We ran r2SCAN on monoclinic Zr2TiN2 in C2/m and found that its volume per atom is 14 Å³/atom. When InNb4Te8 in Imm2 is calculated with r2SCAN+rVV10, the volume per atom is 28 Å³/atom.